Simulation summary

1. zinc-blende gallium(III) arsenide (#216), complex formed by antisite gallium on the arsenic sublattice and beryllium at the gallium position, charge -1: r²SCAN average Bader charge of 2 As atoms 5.1 Å from the defect center -0.67 e, Bader atomic charge at a single As site (distance to defect centre: 5.2 Å) -0.67 e
2. the gas-phase oxygen transfer RhH(PF3)3 + N2O → RhH(O)(PF3)3 + N2: r2SCAN-D4//ωB97X-D3(BJ) (remark: the same calculation in ωB97M-V missed its lab check on activation energies; a far lower saddle may exist) relative enthalpy of the triplet transition state for step 1 of 2 at 298 K (separated reactants = 0) 167.9 kJ mol⁻¹
3. As_Ga centre near the interface of Al₂O₃-capped In₀.₅Ga₀.₅As(110), 5.0 Å into the In0.5Ga0.5As from interface 2, the lower (110) face of In0.5Ga0.5As against Al2O3, at a site bonded to 4 As: r²SCAN (remark: one site in one model; the same calculation in HSE06 missed its lab check) energy of the +1/0 transition level relative to the valence-band edge of In₀.₅Ga₀.₅As 0.18 eV
4. θ-CuAl₂(001) (Al-terminated)/TiN(001) CSL interface with Co in place of Al, one solute atom per 0.72 nm², matched at 1:4 surface cells, rotated by 0°, TiN strained by 0.3% and 0.3%: GGA-PBEsol (remark: the same calculation in r2SCAN missed its lab check; an idealized interface, with no sites tried inside the TiN) change in ideal work of separation per segregant atom, Rice-Wang thermodynamic model, segregant on the TiN fracture surface (negative if embrittling) 3.91 eV
5. wurtzite gallium(III) nitride, complex formed by a gallium monovacancy and germanium at the gallium position, net spin 3 μB at charge +1 and 2 μB at charge 0: HSE (remark: the spin is unsure) transition level ε(0/+1) measured from the VBM 0.97 eV, transition level ε(0/+1) measured down from the CBM 2.25 eV
6. substitutionally doped 2H-WSe₂ (P63/mmc, Cl on Se, site fraction 6.25%, N_Cl = 2.0×10²¹ cm⁻³), bulk layered crystal, periodic array of neutral dopants, at the undoped r2SCAN+rVV10 lattice, no spin-orbit coupling: HSE06 on r2SCAN+rVV10 geometries (remark: not checked against measurements; the mass is rough, as the band is strongly mixed) folding-corrected band slope dE/dk at the Fermi surface relative to the undoped band's 0.90
7. amorphous In-Zn oxide (In:Zn = 1:3), Zn atom (bonded to 4 O at 1.93 to 2.02 Å), defect-free, quenched sample 7: r²SCAN (remark: such values missed their lab check; a learned potential made the glass) zinc-67 quadrupolar coupling C_Q 17.6 MHz, electric-field-gradient (EFG) asymmetry η 0.52
8. hexagonal lanthana (#164), titanium at the lanthanum position, net spin 1 μB at charge 0 and 0 μB at charge -1, in a metastable form at charge -1: HSE (remark: a lower electronic state was found; the host itself traps this carrier about as well) transition level ε(-1/0) measured from the VBM 5.01 eV, transition level ε(-1/0) measured down from the CBM 0.23 eV
9. aminated monoclinic HfO2(001), with 3.8 bridging NH2 and 3.8 bridging OH per nm², surface N atom (bonded to 2 H, O and Hf; donating an H bond to O; 0.1 Å above the adsorbate-free surface's top heavy atom) beside reacted XeF2 (split into Xe (with no bond to the surface) and 2 × F (on Hf)), coverage 0.95 per nm²: PBEsol ΔSCF on r2SCAN+rVV10 geometries (remark: its lab check passed, but had no case like this; the surface is metastable, as it has a lower form; other products may be lower; less sure, as electrons probably drifted into a level that the hole pulls down) E_B(N 1s) (adsorbate-free surface E_vac = 0, calibrated to one experimental line) 406.07 eV
10. amorphous SiO2 with 4.1 OH per nm², reaction O-H* + O-Al(OiPr)2* → (O)2Al(OiPr)* + iPrOH (later ligand exchange; following O-H* + Al(OiPr)3 → O-Al(OiPr)2* + iPrOH; the grafted Al is bonded to one O and one OH of the surface), 1.45 nm² cell: HSE06-D3(BJ)//r2SCAN+rVV10 with a ωB97M-V cluster correction (remark: not checked against measurements; one patch of a glass that a learned potential made) energy of reaction including desorption of the gaseous product 1.67 eV, reaction energy to the adsorbed products, before desorption -0.21 eV, energy cost of releasing the product molecule from the surface into the gas phase 1.88 eV
11. the (10-16)[1-210] symmetric tilt grain boundary in hcp Hf: PBEsol + SOC + Landauer transport (remark: the same calculation in r2SCAN missed its lab check) RA 3.28 fΩ m², mean electron reflection probability 65.5 %, Landauer conductance divided by cross-sectional area 0.1995 ×10¹⁵ S/m²
12. Ru(0001) slab with an ordered (2×2) overlayer of O adatoms in threefold hcp positions (¼ monolayer), C atom (bonded to H, 2 C and Ru; one of 5 alike) of intact adsorbed (benzene)(1,3-cyclohexadiene)ruthenium, coverage 0.99 per nm²: RPBE ΔSCF on r2SCAN+rVV10 geometries (remark: not checked against measurements; partly dissociated, with a bond stretched by over 18%; at best metastable, as a reacted form is lower) core-level C 1s binding-energy shift (relative to C bonded to H, 2 C and Ru in gaseous Ru(C6H6)(chd), a weighted mean over 10 such atoms, after adding the adsorbate-free surface's work function) -0.21 eV
13. 4H-SiC (P63mc), Cl on C's site next to N on C's site, 4H polytype, charge -1, spin 1/2, on the hexagonal site of C and the hexagonal site of C, about C1 symmetry, nucleus: Si with 4 C at 1.88 to 1.89 Å, 2.68 Å from the atom with the most spin: DD-PBE0 on HSE06 geometries spin-up minus spin-down electron count in the atom's Voronoi cell 0.060 electrons
14. bare Co(0001), C atom (bonded to H and 2 C, and to 3 Co of the surface) of intact adsorbed CoCp2, coverage 1.19 per nm²: r2SCAN ΔSCF on r2SCAN+rVV10 geometries (remark: its lab check passed, but had no case like this; partly dissociated, with a bond stretched by over 18%; at best metastable, as a reacted form is lower) BE(C 1s) relative to the Fermi edge with single-line experimental calibration 284.56 eV
15. the reaction Ru(EtCp)2(g) + Al(C2H5)3(g) → RuAl(s) + 11/6 EtCpH(g) + 7/2 C2H4(g) + 1/6 CH4(g), EtCpH: 1-ethylcyclopentadiene: r2SCAN+rVV10//rev-vdW-DF2 (remark: this method missed its lab check, putting depositions too far uphill) reaction energy (electronic) 1.74 eV, ΔG at 200 °C with each gas at 1 bar -1.03 eV, ΔG at 300 °C with each gas at 1 bar -1.55 eV, ΔG at 400 °C with each gas at 1 bar -2.07 eV
16. amorphous In-Ga-Zn oxide (In:Ga:Zn = 1:3:2), O atom (bonded to 2 Ga and 1 Zn; 3.16 Å from the defect) at an O vacancy (charge +2; the missing O was bonded to 2 Ga and 1 Zn; nearest metals Ga at 1.9 Å, Zn at 2.6 Å, Ga at 2.6 Å, Ga at 3.3 Å and Zn at 3.4 Å): r²SCAN (remark: not checked against measurements; a learned potential made the glass; without the cell's charged background, about 0.2 eV higher per unit of positive charge; with the core hole its sign may differ) initial-state oxygen 1s core-electron binding energy minus its mean value in the film without defects 0.18 eV, defect-induced initial-state shift in the O 1s binding energy of the same atom 0.06 eV
17. a free-standing (101) film of 6 cation layers cut from tetragonal (P42/nmc) Hf0.5Zr0.5O2, indexed on a 3.6 × 3.6 × 5.2 Å cell, Hf and Zr in alternate planes, 1×2 cell, bare, doped with 1 Si for Hf per 90 Å² cell, dopants in the outermost cation layer at the face with the lower vacuum level before doping: PBEsol on r2SCAN+rVV10 geometries (remark: the same calculation in r2SCAN+rVV10 missed its lab check) Si segregation energy relative to the slab centre (negative if favourable) -0.145 eV per Si
18. otherwise H-covered AlN(0001), reaction N2H4(g) + C2H5* → N2H3* + C2H6(g) (exchange with a surface group; the molecule's H atom bonds to the surface group's C atom, and the rest of the molecule stays on the surface) at a surface Al atom, H on three top atoms in four, a neighbouring Al bears H, 1.00 nm² cell: r2SCAN+rVV10 (remark: the surface rearranged as it relaxed; charges from the smooth valence density) atoms-in-molecules (Bader) charge on the reacting aluminum in the activated complex 2.40 e, atoms-in-molecules (Bader) charge on the reacting carbon in the activated complex -0.39 e, atoms-in-molecules (Bader) charge on the reacting nitrogen in the activated complex -1.09 e, atoms-in-molecules (Bader) charge on the reacting hydrogen in the activated complex 0.43 e
19. carbon (C) (#227), complex formed by the vacancy and substitutional beryllium, net spin 1 μB at charge -1 and 2 μB at charge -2: HSE offset ΔQ of the potential energy curve minima for charge states -1 and -2 0.54 amu^½ Å, maximum ionic displacement between the -1 and -2 charge states 0.14 Å
20. (100) face of bare copper, ordered monolayer of the phosphonic acid C6H6F9O3P (R-PO(OH)2 → RPO3H* + ½ H2, R = 1H,1H,2H,2H-perfluorohexyl), 2.25 molecules per nm², 1 per cell: r2SCAN+rVV10 on rev-vdW-DF2 geometries (remark: not checked against measurements) reaction energy per molecule relative to the uncoated surface and gas-phase molecules (negative = favorable) -2.28 eV, substrate work function before coating 4.65 eV
21. reaction Rh(C2H4)2(acac)* → Rh(C2H4)2* + acac* on Rh(111) precovered with 10.2 O per nm², 1.57 nm² cell, acac: acetylacetonate: harmonic transition-state theory on rev-vdW-DF2 (remark: this method missed its lab check on clean surfaces' barriers; may be too fast, as any rise to the separated fragments isn't counted) log₁₀ of the reaction probability per gas-surface collision at 300 °C, without blocking by the layer -7.3
22. Si3Ge (P-4m2) with As on 0.521% of the Si sites (1.9×10²⁰ cm⁻³), ordered alloy, periodic array of neutral dopants, site beside 2 Si and 2 Ge, at the undoped r2SCAN lattice, site symmetry mm2, no spin-orbit coupling: TASK on r2SCAN geometries (remark: not checked against measurements; another form is close in energy, and other methods may prefer it) Γ→Z conduction valley energy at fraction 0.33 relative to the conduction band edge (undoped host) 0.254 eV, change upon doping in the energy offset from the CBM of the conduction valley at fractional position 0.33 on the path from Γ to Z -0.002 eV
23. hydroxylated α-Al2O3(0001), with 15.3 bridging OH per nm², then modified (added HCl: 0.7 per nm²), recoil ejection of Cl from the surface, kick along the outward normal to the Cl atom, which has no covalent bonds to the surface and is outermost, 1.37 nm² cell at 0 K: r2SCAN molecular dynamics (remark: not checked against measurements; it's an ion on the surface but leaves neutral, so this includes moving an electron) recoil ejection threshold 5.81 eV, recoil-threshold to frozen-atom-removal energy ratio 1.05
24. β-phase ZrF₄(100) with a single added ZrF₄ unit, reaction Zr(OiPr)* + F* + iPrOH(g) → Zr(OiPr)2* + HF(g) at the added Zr atom (originally bonded to 6 F), 1.54 nm² cell: HSE06-D3(BJ)//r2SCAN+rVV10 (remark: not checked against measurements; a state may be metastable) ΔE_uptake of the ligand -0.11 eV
25. amorphous ternary oxide containing indium and gallium in a mole ratio of 1 to 5, 14 O atoms (those within 4 Å of the defect) at an O vacancy (charge +2; the missing O was bonded to 3 Ga; nearest metals Ga at 1.8 Å, Ga at 2.0 Å, Ga at 2.3 Å, Ga at 2.5 Å and Ga at 3.2 Å): r²SCAN (remark: not checked against measurements; a learned potential made the glass; includes a lasting rearrangement of the glass; without the cell's charged background, about 0.2 eV higher per unit of positive charge) initial-state contribution to the mean oxygen 1s binding-energy shift from the same atoms in the absence of the defect 0.20 eV
26. Si₂H₆* + F* → SiH₃SiH₂* + HF* reaction on the (131) facet of C54-phase TiSi₂ (Si/Ti-terminated, a < b < c): rev-vdW-DF2 (remark: not checked against measurements; an adsorbate has partly split) Δ_rE for separately adsorbed species 0.80 eV
27. HZO (HfZrO₄) (#7), complex formed by tantalum at the hafnium position and gallium at the hafnium position, polar orthorhombic phase, Hf and Zr in alternate (001) planes, charge +1, spin 1/2, about C1 symmetry, nucleus: O with 1 Ga at 2.02 Å, 1 Zr at 2.35 Å and 1 Hf at 2.37 Å, with the most spin: HSE (remark: a lower, rearranged state exists) principal component of A(¹⁷O) with the smallest absolute value 72.3 MHz, oxygen-17 hyperfine interaction tensor eigenvalue with the middle absolute value 73.5 MHz, largest-magnitude principal value of the ¹⁷O hyperfine tensor -293 MHz, core contribution to the ¹⁷O Fermi contact term 105 MHz
28. m-zirconium dioxide, complex formed by nitrogen at the oxygen position and lanthanum at the zirconium position, charge 0, on the O site with 4 Zr at 2.15 to 2.27 Å: r²SCAN Bader atomic charge at a single O site (distance to defect centre: 3.0 Å) -1.35 e, Bader atomic charge at a single O site (distance to defect centre: 3.1 Å) -1.30 e, Bader atomic charge at a single O site (distance to defect centre: 3.2 Å) -1.29 e, average Bader charge of 2 O atoms 3.3 Å from the defect center -1.33 e, Bader atomic charge at a single O site (distance to defect centre: 3.5 Å) -1.35 e, Bader atomic charge at a single O site (distance to defect centre: 3.6 Å) -1.29 e
29. all-amorphous SiO₂-on-InGaZnO₄ stack, added N atom (bonded to 1 Ga at 1.87 Å, 2 In at 2.09 to 2.11 Å and 1 Zn at 2.18 Å; 1.3 Å into the amorphous InGaZnO4 from the interface) at an O vacancy with added N (charge -1; 1.3 Å into the amorphous InGaZnO4 from the interface) in a stack: r2SCAN ΔSCF on HSE06 geometries (remark: atoms' shifts narrowly missed their lab check; one small model of the interface) XPS binding energy of N 1s from the valence-band edge of amorphous InGaZnO₄, with single-line calibration to experiment 394.15 eV
30. γ-InSe in space group R3m with Zn on 6.25% of its In sites, N(Zn) = 1.1×10²¹ cm⁻³, bulk layered crystal, periodic array of neutral dopants, site beside 3 Se and 1 In (in its layer's lower half, along z), at the undoped r2SCAN+rVV10 lattice, site symmetry 3m, no spin-orbit coupling: TASK on r2SCAN+rVV10 geometries (remark: not checked against measurements; another form is close in energy, and other methods may prefer it) no. of itinerant holes per dopant atom 1
31. C-doped InAlP₂ (P-4m2, 6.25% of In sites substituted, 6.8×10²⁰ cm⁻³), ordered alloy, periodic array of neutral dopants, at the undoped r2SCAN lattice, site symmetry m, no spin-orbit coupling: TASK on r2SCAN geometries (remark: not checked against measurements; another form is close in energy, and other methods may prefer it; other states lie between the host-like edges; the band edge that is followed isn't the host's outermost in this method) theoretical doping-induced band gap change between the host-like band edges 0.017 eV
32. distorted cubic TaN(100) without adsorbates, F atom (bonded to Ta of the surface; one of 4 alike) of reacted SF4 (split into S (on Ta) and 4 × F (on Ta)), coverage 0.65 per nm²: RPBE ΔSCF on r2SCAN+rVV10 geometries (remark: its lab check passed, but had no case like this; the thin slab distorts; the surface is metastable, as it has a lower form; the slab is probably too thin, so it may be 0.4 eV off; other products may be lower) BE(F 1s) relative to the Fermi edge with single-line experimental calibration 684.14 eV